Calculated properties

CaGeO3 perovskite (Pnma) by LDA → elastic tensor component C$_{33}$ 340 GPa, elastic tensor component C$_{44}$ 126 GPa, elastic tensor component C$_{66}$ 145 GPa
pyrophanite (MnTiO$_3$) by HSE06+D3 (remark: D3 may have made this false; the highest of several in any direction) → LO(Γ) frequency 780 1/cm